Within r²SCAN, the vanadium platinum silicide VPt2Si3 (Pmc2_1) ((001) in-plane biaxial strain of +3%, no out-of-plane cell relaxation) is found to have an average nearest-neighbor distance of 2.458 angstrom, a shortest Si–neighbor distance in the first coordination shell of 2.400 angstrom and a largest Si–ligand distance in the first coordination shell of 3.078 angstrom.
LiPd (Pm-3m) (on the lattice of MgPd) was studied in PBE, where its average nearest-neighbor distance equals 2.761 angstrom and its mean distance d_avg of the 8 nearest atoms from the Li site equals 2.761 angstrom.
Within r²SCAN, β-quartz SiO2 (+1% strain along [11-20], no Poisson relaxation) is found to have an average nearest-neighbor distance of 1.612 angstrom, a shortest Si–neighbor distance in the first coordination shell of 1.612 angstrom and a largest Si–ligand distance in the first coordination shell of 1.614 angstrom.
the cesium tungsten nitride CsW2N6 (Fd-3m) (same cell size and shape as CsW2O6) was studied in PBE, where its average nearest-neighbor distance equals 2.099 angstrom and its mean distance d_avg of the 2 nearest atoms from the N site equals 1.954 angstrom.